Simulation summary

We ran DFT (PBE) on tetragonal NaLaSn2O6 in P4/mmm, no. 123 (remark: doubtful: it includes the strain energy of another functional's geometry) and found that its energy of formation is -2.06 eV/atom.

We ran DFT (PBEsol) on BeFeCoSi in F-43m and found that its energy of formation is -0.60 eV/atom.

We ran DFT (PBEsol) on monoclinic In3Ga3P5As in Cm, no. 8 (superlattice with a 2 + 2 repeat) and found that its energy of formation is -0.26 eV/atom.

When tetragonal NaAgSe in P4/nmm, no. 129 is calculated with MS2 (remark: doubtful: it includes the strain energy of another functional's geometry), the energy of formation is -0.63 eV/atom.

When monoclinic Au3CuSn4 in P2/m, no. 10 is calculated with PET-OMAD-S (machine-learned potential), the energy of formation is -0.17 eV/atom.

When trigonal CaMg2Sb2 in P-3m1, no. 164 is calculated with DFT (PBE), the energy of formation is -0.72 eV/atom.

We ran DFT (PBEsol) on orthorhombic TaInSeS in Pmm2, no. 25 (superlattice with a 3 + 3 repeat) and found that its energy of formation is -0.79 eV/atom.

We ran PBE+D3(BJ) on ZrSnSSe3 in P3m1 (2 + 2 superlattice) and found that its energy of formation is -0.91 eV/atom.

We ran PBE+D3(BJ) on a 2D sheet of WS2 and found that its energy of formation is -0.87 eV/atom.

When orthorhombic Ni2BC in Pmma, no. 51 (superlattice with a 1 + 1 repeat) is calculated with MACE-MPA-0 (machine-learned potential), the energy of formation is 0.25 eV/atom.

When orthorhombic TiGeSi in F222, no. 22 is calculated with WC (remark: doubtful: it includes the strain energy of another functional's geometry), the energy of formation is -0.54 eV/atom.

When hexagonal LiScS2 in P-6m2, no. 187 is calculated with PET-MAD-S 1.6 (machine-learned potential), the energy of formation is -1.87 eV/atom.